Simulation summary

Within HSE06, polar Pca2₁ Hf0.5Zr0.5O2 containing Sm on 6.25% of cation sites together with compensating O-site vacancies on 1.56% of O sites (unstressed, disorder represented by a single Hf15Zr15Sm2O63 quasirandom cell) (remark: not checked against measurements) is found to have a lattice constant a of 5.279 Å, a lattice constant b of 5.068 Å and a lattice constant c of 5.107 Å.
gaseous CF3CHF (name: 1,2,2,2-tetrafluoroethyl radical) was studied in ωB97M-V without VV10//ωB97X-D3(BJ), where its dipole moment equals 1.78 D.
Within HSE06 on r²SCAN geometries, a Zn atom (bonded to 5 O at 1.95 to 2.18 Å) in amorphous InGaZnO4 (cooled at 3 K/ps) (defect-free, quenched sample 8) (remark: such values missed their lab check; a learned potential made the glass) is found to have a quadrupole coupling C_Q of ⁶⁷Zn of 19.2 MHz.
Within ωB97M-V//ωB97X-D3(BJ), gaseous BH(OH2) (name: aquahydridoboron) (remark: not checked against measurements; a structure keeps a stray imaginary mode; the neutral has a lower form) is found to have a vertical ionization energy of 7.20 eV and an adiabatic ionization energy of 6.69 eV.
Within HSE06 ΔSCF on r²SCAN+rVV10 geometries, an O atom (bonded to H and C; accepting an H bond from O, donating an H bond to O) of intact adsorbed tBuCOOH on dried amorphous SiO2, with strained, exposed Si and 1.4 free OH per nm² (coverage 0.69 per nm²) (remark: its lab check passed, but had no case like this; one small patch, and a learned potential made the glass; the surface is metastable, as it has a lower form; at best metastable, as a reacted form is lower) is found to have a core-level O 1s binding energy (from the vacuum level of the adsorbate-free surface, calibrated to one measured line) of 539.98 eV and a core-level O 1s binding-energy shift (relative to the substrate's own line) of 1.83 eV.
interstitial O at the Σ9 (221)[1-10] symmetric tilt grain boundary in fluorite CoSi2 (one solute atom per 1.27 nm²) was studied in PBEsol (remark: not checked against measurements), where its Rice-Wang change in the work of separation per solute atom (negative if embrittling) (solute at its most stable site on either fracture surface) equals -1.38 eV.
Within HSE06 ΔSCF on r²SCAN geometries, an O atom (neighbours Ga at 1.84 Å (which has 4 O), Ga at 1.87 Å (4 O), Ga at 2.01 Å (5 O)) in Ga2O3 with an amorphous structure (quenched, defect-free, sample ID 4) (remark: not checked against measurements; a learned potential made the glass) is found to have a core-level O 1s binding-energy shift (relative to its element's mean in the defect-free film) of 0.16 eV.
Within HSE06 on r²SCAN geometries, a Zn atom (bonded to 4 O; to 3 O without the defect; 2.42 Å from the defect) at interstitial H (charge -1; as a hydroxyl; nearest metals Zn at 2.4 Å, Ga at 2.9 Å, In at 2.9 Å, In at 2.9 Å and In at 3.0 Å) in amorphous mixed oxide of indium, gallium and zinc in the atomic proportions 2:1:1 (remark: such values missed their lab check; a learned potential made the glass; it may ionize in a larger cell; metals trap two of the electrons, and in HSE06 such forms are almost never as stable as charge +1) is found to have a quadrupole coupling C_Q of ⁶⁷Zn of 49.9 MHz.
Within r²SCAN+rVV10, a capacitor at V = 0 (film: wurtzite Al0.67Sc0.33N (0001), both electrodes: TiN (111) with Ti termination) (8 cation planes thick, ordered alloy with zigzag chains of the rarer cation, rock-salt TiN strained to fit the film, abrupt single-domain model, with 2/3 N added for each outermost cation at its top interface, polarized away from the top interface, at the interface that the polarization points toward) (remark: not checked against measurements; the electrode is strained by up to 5.6%; an electrode reconstructed) is found to have an areal density of contacts from the film's Sc to the electrode's Ti of 25.3 per nm², a shortest length of contacts from the film's Sc to the electrode's Ti of 2.78 Å, a mean length of contacts from the film's Sc to the electrode's Ti of 3.68 Å, an areal density of contacts from the film's Al to the electrode's Ti of 21.7 per nm², a shortest length of contacts from the film's Al to the electrode's Ti of 2.97 Å and a mean length of contacts from the film's Al to the electrode's Ti of 3.00 Å.
S adsorbed on clean Al(111), coverage 3.6 nm⁻² (cell area 0.83 nm²) was studied in r²SCAN+rVV10 (remark: from a provisional projection), where its mean ICOHP of the intact back bonds to Al before the modification (surface Al bonded to 1 S of the added atoms) equals -1.97 eV and its mean ICOHP of the intact back bonds to Al after the modification (surface Al bonded to 1 S of the added atoms) equals -1.75 eV.
O interstitial in amorphous In-Zn-O (In:Zn = 1:1) (at a site where it rests at charge 0 as a peroxide ion, with O bonded to In at 2.19 Å, In at 2.23 Å, In at 2.30 Å, and O bonded to Zn at 1.99 Å, In at 2.27 Å) was studied in r2SCAN (remark: a learned potential made the glass; not checked against measurements, and a related check on crystals missed; one site in one model; includes a lasting rearrangement of the glass), where its transition level above valence band (0/-2) equals 0.23 eV.
An O atom (bonded to 2 In and 1 Ga; 3.18 Å from the defect) at an O vacancy (charge 0; the missing O was bonded to 3 In; nearest metals In at 1.4 Å, In at 2.1 Å, In at 2.2 Å, In at 3.2 Å and In at 3.6 Å) in amorphous In-Ga-Zn oxide (In:Ga:Zn = 10:1:1) was studied in r2SCAN (remark: such values missed their lab check; a learned potential made the glass), where its quadrupole coupling C_Q of ¹⁷O equals 4.30 MHz and its field-gradient asymmetry η equals 0.52.
the gas-phase reaction HF + Si(OCH3)(OSiH3)3 → CH3OH + SiF(OSiH3)3 (second reactant: a molecular model of a methoxy group; surface modeled: silica) was studied in transition-state theory with Eckart tunneling on PW6B95-D3(BJ)//ωB97X-D3(BJ) (remark: not checked against measurements), where its log10 of the rate constant in cm³ molecule⁻¹ s⁻¹ (100 °C, high-pressure limit) equals -22.2, its log10 of the rate constant in cm³ molecule⁻¹ s⁻¹ (200 °C, high-pressure limit) equals -20.5, its log10 of the rate constant in cm³ molecule⁻¹ s⁻¹ (300 °C, high-pressure limit) equals -19.4 and its log10 of the rate constant in cm³ molecule⁻¹ s⁻¹ (400 °C, high-pressure limit) equals -18.6.
CF3CO* dissociation to CF2CO* + F* at the (211) surface of rhodium was studied in optB88-vdW//rev-vdW-DF2 (remark: the same calculation in rev-vdW-DF2 missed its lab check), where its activation barrier from the adsorbed reactant equals 0.88 eV.
Within HSE06 on r²SCAN geometries, an O atom (bonded to 3 In and 1 Ga; 3.94 Å from the defect) at interstitial H (charge +1; as a hydroxyl; nearest metals Ga at 2.5 Å, Zn at 2.5 Å, Zn at 2.6 Å, Zn at 2.7 Å and In at 2.8 Å) in amorphous mixed oxide of indium, gallium and zinc in the atomic proportions 1:1:4 (remark: such values missed their lab check; a learned potential made the glass) is found to have a quadrupole coupling C_Q of ¹⁷O of 2.18 MHz.
Within r²SCAN+rVV10, the reaction O-H* + HfCl4 → O-HfCl3* + HCl (first ligand exchange) on Ge(100)-(2×1) with one OH and one H per dimer, all OH on the same side of the dimer row (surface supercell of 1.28 nm²) is found to have a H-Cl distance at the transition state (a bond that the reaction forms) of 1.32 Å, a Hf-O distance at the transition state (a bond that the reaction forms) of 1.98 Å, a O-H distance at the transition state (a bond that the reaction breaks) of 1.78 Å, a Hf-Cl distance at the transition state (a bond that the reaction breaks) of 2.84 Å and a lower bound on the transition state's imaginary frequency of 124 cm-1.
Within r²SCAN-D4//ωB97X-D3(BJ), gaseous HfMe(NMe2)2 (name: bis(dimethylamido)(methyl)hafnium) (remark: not checked against measurements) is found to have a vertical ionization energy of 5.86 eV, an adiabatic ionization energy of 5.59 eV, a vertical electron affinity of 0.08 eV, an adiabatic electron affinity of 0.09 eV and an anion vertical detachment energy of 0.20 eV.
The reaction OH(surface) + HBr(g) → Br(surface) + H2O(g) on hydroxylated m-HfO2(001) [7.6 bridging OH nm⁻², 7.6 OH nm⁻² → Br] (cell area 1.05 nm²) was studied in r²SCAN+rVV10 (remark: not checked against measurements), where its mean reaction energy (from zero up to this coverage) equals 0.19 eV and its mean reaction energy (from 5.7 per nm² up to this coverage) equals 0.52 eV.
gaseous BFBr⁻ (singlet, anion of: bromofluoroboron) was studied in ωB97X-D3(BJ), where its Hirshfeld charge on the B atom equals -0.21 e, its Hirshfeld charge on the F atom equals -0.18 e and its Hirshfeld charge on the Br atom equals -0.61 e.
Within r2SCAN, Co_i in amorphous SiO2 (charge state -1, averaged over the lowest-energy site in each cell) (remark: a learned potential made the glass) is found to have a Bader charge of Co of 0.35 e and a net spin moment of 2 μB.
the gas-phase dissociative ionization e⁻ + InCl2(NC4H8) → InCl(NC4H8) + Cl⁺ + 2 e⁻ (ligand: pyrrolidino) was studied in B2GP-PLYP-D3(BJ)//ωB97X-D3(BJ) (remark: not checked against measurements), where its thermochemical threshold energy at 0 K equals 16.45 eV.
The band of the antisymmetric N-C stretch of CH3 bonded to N (mixed with the skeletal bend at Si bonded to two C and two N; one mode per cell) at the reacting site after the step N-H* + SiMe2(NMe2)2 → N-SiMe2(NMe2)* + HNMe2 on β-Si3N4(0001) with surface densities of 6.0 nm⁻² for NH2 and 6.0 nm⁻² for NH (simulation cell of 1.5 nm²) was studied in rev-vdW-DF2 (remark: not checked against measurements; the product may have lower forms), where its infrared intensity (per cell, field normal to the surface) equals 3.6 km/mol.
Within scalar-relativistic CCSD(T), the Mg + Hf system (two neutral atoms in free space) (lowest-energy electronic solution found, vs. two non-interacting atoms) (remark: not checked against measurements; lacks spin-orbit coupling, which matters here) is found to have an interaction energy (1.5 Å apart) of 16.31 eV, an interaction energy (1.6 Å apart) of 11.68 eV, an interaction energy (1.8 Å apart) of 6.586 eV, an interaction energy (2 Å apart) of 3.725 eV, an interaction energy (2.2 Å apart) of 1.788 eV and an interaction energy (2.8 Å apart) of -0.151 eV.
Within CCSD(T)//ωB97X-D3(BJ), the splitting of a free TaH2F2 molecule into neutral TaHF2 and H fragments (remark: not checked against measurements; a ground state's spin is unsure) is found to have a bond dissociation energy at 0 K of 3.04 eV.